Compound, Symmetry, System, Method, Remark, Minimum Ir–Ir distance at maximum stress among atoms that are neighbors in the unstrained crystal [Å], Maximum Ir-Ir distance at maximum stress among pairs that are neighbors at zero strain [Å]
iridium, Fm-3m, "under uniaxial tension along [110], all other stress components relaxed", r2SCAN meta-GGA, past the first instability in r2SCAN, 2.68, 2.99